Simulation summary

Q: What does r²SCAN give for Li2TiF6 (lithium hexafluorotitanate) [#162]?
A: The mass density is 3.23 g/cm^3 and the cohesive energy Ec is 4.96 eV per atom.

Q: What does r²SCAN give for Hf2N2Te [#164]?
A: The mass density is 10.41 g/cm^3, the cohesive energy Ec is 6.54 eV per atom and the N(EF) is 0.10 per eV per atom.

Q: What does r2SCAN+U give for O4Sr2V [#139]?
A: The maximum local magnetic moment is 0.77 Bohr magnetons, the saturation magnetization is 0.00 T and the energy advantage of parallel spin alignment over the best alternative arrangement is -9 meV per magnetic atom.

Task: estimate the HSE result for AlCs2H6In [#225].
Answer: computed bandgap energy 1.12 eV

Q: What does r2SCAN+rVV10 give for AgF2K [#141]?
A: The magnetic moment per atom is 0.00 μB per atom.

Q: What does r²SCAN give for As2GaLi3 [#122]?
A: The mass density is 3.72 g/cm^3, the ΔE vs. competing phases is -29 meV/atom and the cohesive energy Ec is 2.95 eV per atom.

Q: What does GGA-PBE give for K2AuH5 [P4/mmm]?
A: The mass density is 3.19 g/cm^3, the ΔE vs. competing phases is 39 meV/atom and the cohesive energy Ec is 2.12 eV per atom.

Task: estimate the HSE result for NaSe2Zr [#166].
Answer: mass density 5.05 g/cm^3 and ΔE vs. competing phases 36 meV/atom

Q: What does r²SCAN give for Sc2Co3In [P63/mmc]?
A: The mass density is 6.63 g/cm^3, the ΔE vs. competing phases is 67 meV/atom, the cohesive energy Ec is 4.36 eV per atom and the N(EF) is 0.50 per eV per atom.

Task: estimate the r²SCAN result for EuMn2B6 [Immm].
Answer: mean atomic volume 9.4 Å^3/atom

Q: What does r²SCAN give for LuMgNi2P2 [#194]?
A: The modulus of rigidity (G) is 65 GPa and the elastic modulus is 165 GPa.

Task: estimate the HSE result for F6PbPd [#148].
Answer: computed direct gap Eg^dir 3.63 eV